When S in place of one N atom 0.8 Å below the N-terminated ε-TaN(10-11) surface (S relaxes off the site) is calculated with rev-vdW-DF2, the signed vertical distance of S above the clean slab's top atoms is 1.10 Å, the off-center displacement of S is 2.13 Å, the closest sulfur–tantalum contact distance is 2.39 Å, the Bader net atomic charge Q(S) is -0.90 e and the largest host-lattice atomic displacement u_max is 0.20 Å.